{"compound": "4H-SiC", "system": "N in an interstitial position, 4H polytype, charge +2, spin 1/2, about Cs symmetry, nucleus: C with 4 Si at 1.83 to 1.90 Å, 2.71 Å from the atom with the most spin, mean of 2 alike", "method": "r2SCAN on HSE06 geometries", "remark": "in a test radical the isotropic part was over 25% off the all-electron value", "A_iso(¹³C) [MHz]": 9.71, "¹³C anisotropic hyperfine parameter b (A∥ = a + 2b) [MHz]": 2.30}
{"compound": "C", "space_group": "Fd-3m", "system": "vacancy of C next to a vacancy of C, charge 0, spin 1, about C2 symmetry, nucleus: C with 4 C at 1.54 to 1.55 Å, 4.44 Å from the atom with the most spin, mean of 2 alike", "method": "DD-PBE0 on HSE06 geometries", "remark": "the ground state is unsure; may be spin-contaminated", "A_iso(¹³C) [MHz]": 11.9, "¹³C anisotropic hyperfine parameter b (A∥ = a + 2b) [MHz]": 1.77, "local spin population from Voronoi analysis [electrons]": 0.027}
{"compound": "β-Si3N4", "space_group": "P63/m", "system": "interstitial C, charge -1, spin 1/2, about Cs symmetry, nucleus: C with 1 N at 1.47 Å and 3 Si at 1.84 to 1.85 Å, part of the defect, 1.47 Å from the atom with the most spin", "method": "r2SCAN on HSE06 geometries", "remark": "in a test radical the isotropic part was over 25% off the all-electron value", "A_iso(¹³C) [MHz]": -14.8, "¹³C anisotropic hyperfine parameter b (A∥ = a + 2b) [MHz]": -2.47}